Computed values

Formula  Space group  System  Functional  Remark  Al's donor level below the conduction-band bottom, by HSE06 [eV]  Defect's deepest level by HSE06, from the nearer band edge [eV]
strontium calcium cadmium fluoride (SrCaCdF6)  P-3m1, No. 164  point defect Al_Ca  a hydrogen-like model (on r²SCAN's band mass)  a hydrogen-like estimate  0.18  0.18